First-principles data

Q: What does HSE06@PBE give for Cs$_4$Cl$_3$F [Pm-3m, No. 221]?
A: The theoretical VBM–CBM gap is 6.32 eV.

Task: estimate the DFT-r2SCAN result for the hafnium titanium germanide HfTiGe$_2$ [P4/mmm, No. 123].
Answer: ΔH$_f$ -0.59 eV/atom